Within r2SCAN+rVV10, C17H17ClO4 [P-1, no. 2] is found to have a n(C 2p) per atom summed over filled states of 2.7, a barycentre of the filled part of the C 2p band referenced to the valence band edge E_v of -5.22 eV, a n(H 1s) per atom summed over filled states of 0.6, a barycentre of the filled part of the H 1s band referenced to the valence band edge E_v of -5.57 eV, a n(O 2p) per atom summed over filled states of 4.4 and a barycentre of the filled part of the O 2p band referenced to the valence band edge E_v of -4.89 eV.
TiBi3SbO9 [P21, no. 4] was studied in r2SCAN, where its n(Bi 6s) per atom summed over filled states equals 1.8, its barycentre of the filled part of the Bi 6s band referenced to the valence band edge E_v equals -7.91 eV, its n(Bi 6p) per atom summed over filled states equals 1.3, its barycentre of the filled part of the Bi 6p band referenced to the valence band edge E_v equals -3.39 eV, its n(Ti 3d) per atom summed over filled states equals 2.0 and its barycentre of the filled part of the Ti 3d band referenced to the valence band edge E_v equals -2.98 eV.
Within r2SCAN+rVV10, Ba4NaSb3O [I4/mcm, no. 140] is found to have a n(O 2p) per atom summed over filled states of 5.3 and a barycentre of the filled part of the O 2p band referenced to the valence band edge E_v of -2.88 eV.
Co4As3S5 [R3] was studied in r2SCAN, where its n(Co 3d) per atom summed over filled states equals 7.8, its occupied Co 3d band center relative to the Fermi level equals -2.40 eV, its n(As 4s) per atom summed over filled states equals 1.7, its occupied As 4s band center relative to the Fermi level equals -11.40 eV, its n(As 4p) per atom summed over filled states equals 3.3 and its occupied As 4p band center relative to the Fermi level equals -4.27 eV.
Ni2CuSe4 [Cmmm, no. 65] was studied in r2SCAN, where its n(Cu 3d) per atom summed over filled states equals 9.6, its occupied Cu 3d band center relative to the Fermi level equals -2.81 eV, its n(Ni 3d) per atom summed over filled states equals 8.6, its occupied Ni 3d band center relative to the Fermi level equals -2.67 eV, its n(Se 4p) per atom summed over filled states equals 4.5 and its occupied Se 4p band center relative to the Fermi level equals -3.82 eV.
Within r2SCAN, Ir4Y3Ge13 [Pm-3n, no. 223] is found to have a n(Y 4d) per atom summed over filled states of 2.1, an occupied Y 4d band center relative to the Fermi level of -3.61 eV, a n(Ir 5d) per atom summed over filled states of 8.0, an occupied Ir 5d band center relative to the Fermi level of -3.75 eV, a n(Ge 4s) per atom summed over filled states of 1.5 and an occupied Ge 4s band center relative to the Fermi level of -8.72 eV.
CsCrUO6(OH)·H2O [P21/c, no. 14] was studied in r2SCAN, where its n(Cs 5p) per atom summed over filled states equals 6.0, its barycentre of the filled part of the Cs 5p band referenced to the valence band edge E_v equals -5.44 eV, its n(Cr 3d) per atom summed over filled states equals 3.9, its barycentre of the filled part of the Cr 3d band referenced to the valence band edge E_v equals -3.69 eV, its n(U 6d) per atom summed over filled states equals 1.6 and its barycentre of the filled part of the U 6d band referenced to the valence band edge E_v equals -3.08 eV.
Within r2SCAN, InHg3Ba4 [I4/mmm, no. 139] is found to have a n(In 5p) per atom summed over filled states of 3.2 and an occupied In 5p band center relative to the Fermi level of -0.83 eV.
TlNa2K3F6 [C2/m, no. 12] was studied in r2SCAN, where its n(F 2p) per atom summed over filled states equals 5.8 and its barycentre of the filled part of the F 2p band referenced to the valence band edge E_v equals -2.48 eV.
Within r2SCAN, Ga2Rh3La3 [Cmcm, no. 63] is found to have a n(La 5d) per atom summed over filled states of 2.1, an occupied La 5d band center relative to the Fermi level of -2.28 eV, a n(La 4f) per atom summed over filled states of 0.2, an occupied La 4f band center relative to the Fermi level of -1.86 eV, a n(Rh 4d) per atom summed over filled states of 8.4 and an occupied Rh 4d band center relative to the Fermi level of -2.41 eV.
Zn2HgCs2H6 [P-1, no. 2] was studied in r2SCAN, where its n(H 1s) per atom summed over filled states equals 1.6 and its barycentre of the filled part of the H 1s band referenced to the valence band edge E_v equals -2.08 eV.
Ag3SrSb2 [C2/m, no. 12] was studied in r2SCAN+rVV10, where its n(Ag 4d) per atom summed over filled states equals 9.9, its occupied Ag 4d band center relative to the Fermi level equals -5.00 eV, its n(Sb 5s) per atom summed over filled states equals 1.7, its occupied Sb 5s band center relative to the Fermi level equals -9.63 eV, its n(Sb 5p) per atom summed over filled states equals 4.2 and its occupied Sb 5p band center relative to the Fermi level equals -2.88 eV.
AuMn3Ti4 [P4/mmm, no. 123] was studied in r2SCAN, where its n(Ti 3d) per atom summed over filled states equals 2.9, its occupied Ti 3d band center relative to the Fermi level equals -1.88 eV, its n(Mn 3d) per atom summed over filled states equals 5.9, its occupied Mn 3d band center relative to the Fermi level equals -1.84 eV, its n(Au 5d) per atom summed over filled states equals 9.6 and its occupied Au 5d band center relative to the Fermi level equals -5.49 eV.
Within r2SCAN, SnGa4Au3Ba2 [P-4m2, no. 115] is found to have a n(Ba 5p) per atom summed over filled states of 6.0, an occupied Ba 5p band center relative to the Fermi level of -13.51 eV, a n(Au 5d) per atom summed over filled states of 9.6, an occupied Au 5d band center relative to the Fermi level of -4.84 eV, a n(Ga 4s) per atom summed over filled states of 1.4 and an occupied Ga 4s band center relative to the Fermi level of -6.04 eV.
Within r2SCAN, AlIn4Ag3Sr2 [P-4m2, no. 115] is found to have a n(Ag 4d) per atom summed over filled states of 9.8, an occupied Ag 4d band center relative to the Fermi level of -5.10 eV, a n(In 5s) per atom summed over filled states of 1.3, an occupied In 5s band center relative to the Fermi level of -5.56 eV, a n(In 5p) per atom summed over filled states of 2.5 and an occupied In 5p band center relative to the Fermi level of -2.33 eV.
BiPt9Zr2 [P4/mmm, no. 123] was studied in r2SCAN, where its n(Zr 4d) per atom summed over filled states equals 2.8, its occupied Zr 4d band center relative to the Fermi level equals -4.25 eV, its n(Pt 5d) per atom summed over filled states equals 9.0, its occupied Pt 5d band center relative to the Fermi level equals -3.82 eV, its n(Bi 6s) per atom summed over filled states equals 1.8 and its occupied Bi 6s band center relative to the Fermi level equals -11.76 eV.